[DFT (PBEsol)] orthorhombic Si₆VW₂ (space group C222, no. 21): volume = 13 Å³ per atom
[r2SCAN+rVV10] rhombohedral CrMn₃Te₈ (space group R3̄m, no. 166), free-standing 2D crystal, 2L: theoretical band gap = 0.0 eV
[HSEsol] monoclinic Mg₂SSe₄Zn₃ (010) surface (space group Cm, no. 8), slab thickness = 6.0 Å: electron affinity = 3.3 eV
[TM] cubic BiInNi (space group F4̄3m, no. 216): density of states within about 0.4 eV of the Fermi level = 0.464 states/eV per atom
[r2SCAN+D3(BJ)-ATM] tetragonal B₂Nb₃ (space group P4/mbm, no. 127), substitutional aluminum impurity at the niobium site (Al_Nb) (6-fold site), 1 of 18 replaced: density of states within about 0.4 eV of the Fermi level = 0.322 states/eV per atom
[r2SCAN+SOC] orthorhombic ordered Si₀.₅Ge₀.₅ (001) surface (space group Fmmm, no. 69), film thickness: 14.6 Å, termination: H: ionization energy = 4.4 eV
[DFT (PBEsol)] monoclinic AsCo₃P₂Sc₆ (space group C2, no. 5): density of states within about 0.4 eV of the Fermi level = 0.718 states/eV per atom, shear modulus (Hill average) = 60.35 GPa, Young's modulus (Hill average) = 154.1 GPa, highest zone-centre vibration of the computed cell = 346.9 cm⁻¹, energy of mixing from Sc2CoAs and Sc2CoP in the Amm2 structure = 2.195 meV/atom, Poisson's ratio (Hill average) = 0.277
[DFT (PBEsol)] hexagonal Co₂S₆Ta₉ (space group P6̄2m, no. 189): density of states within about 0.4 eV of the Fermi level = 0.517 states/eV per atom
[r2SCAN meta-GGA] hexagonal Co₃Ru (space group P6̄m2, no. 187), neutral ruthenium-on-cobalt antisite defect (Ru_Co) (next to 9 Co and 3 Ru), simulation box of 36 atoms: mean outward shift of the defect site's first shell of neighbours = 0.032 Å, largest shift of a host atom = 0.045 Å
[DFT-LDA] Li5NBr2 (space group Immm), Te substituting for Br, 1 in 8: net spin moment of the cell = 1.004 μB, largest spin moment on one atom = 0.169 μB
[r2SCAN+rVV10] monoclinic Ag₃CoCu₂ (space group C2/m, no. 12): magnetic moment = 0.3 μB per atom
[PET-MAD-S 1.6 (machine-learned potential)] monoclinic Bi₃Hf₄SbTi₈ (space group Cm, no. 8): formation energy = -0.2 eV per atom
[HLE17] tetragonal AuBa₂InO₄ (space group P4/mmm, no. 123), substitutional mercury impurity at the gold site (Hg_Au), 1 of 4 replaced: net spin moment of the cell = 0.999 μB, largest spin moment on one atom = 0.222 μB
[optPBE-vdW] Zr2NiP2 (space group P63/mmc): theoretical band gap = 0.0 eV
[HISS] trigonal N₂OTi₆ (101̄0) surface (space group P3̄1m, no. 162), slab thickness = 8.9 Å: theoretical band gap = 0.0 eV
[DFT (PBEsol)] orthorhombic Ni₂Ti (space group Fmmm, no. 69): density of states within about 0.4 eV of the Fermi level = 0.922 states/eV per atom
[HSE06 hybrid DFT] CuInTeS (space group Cc): energy of mixing from CuInS2 and CuInTe2 in the I-42d structure = 27.07 meV/atom
[HSE06 hybrid DFT] Cs2PoCl2Br4 (space group I4/mmm), (101) surface, 12.5 Å film: ionization energy = 6.9 eV
[r2SCAN+SOC] Pd3Ge (space group Pnma), (010) surface, 11.6 Å film: density of states within about 0.2 eV of the Fermi level = 0.444 states/eV per atom
[r2SCAN meta-GGA] Hf3CoSi3 (space group C2/m), Sb substituting for Si (next to 3 Co, 5 Hf and 1 Si), 16.7% Sb (remark: doubtful: the average over energy may be far from the value at the Fermi level itself, and can even change the other way): density of states within about 0.4 eV of the Fermi level = 0.445 states/eV per atom
[MACE-MPA-0 (machine-learned potential)] orthorhombic N₃TaZn₂ (100) surface (space group Cmc2₁, no. 36), slab thickness = 4.9 Å: surface energy = 1.0 J/m²
[DFT (PBEsol)] hexagonal B₃SnTa₄ (space group P6₃/mmc, no. 194), neutral tin-on-tantalum antisite defect (Sn_Ta) (6-fold site), simulation box of 48 atoms: density of states within about 0.4 eV of the Fermi level = 0.281 states/eV per atom
[HSE06 hybrid DFT] chalcopyrite cadmium tin arsenide (space group I4̄2d, no. 122), substitutional rhodium impurity at the cadmium site (Rh_Cd), 1 of 8 replaced: theoretical gap between filled and empty levels = 0.000 eV
[TASK] monoclinic BLaS₃ (100) surface (space group P2₁/m, no. 11), slab thickness = 10.0 Å: ionization energy = 5.9 eV